Computed values

K$_2$Ca$_2$I$_5$Br in Amm2 | mBEEF | ΔE$_{mix}$ vs. Cmcm KCaBr$_3$ and Cmcm KCaI$_3$ -2.038 meV atom⁻¹